Formula  System  Functional  Monoclinic angle [degrees]  Volume per cation site [Å³]
HfO2 in the monoclinic P21/c phase, Nb substituting on 3.12% of cation sites and N on 1.56% of anion sites  unstressed, disorder represented by a single Hf31NbO63N quasirandom cell  r²SCAN+rVV10  99.3  34.21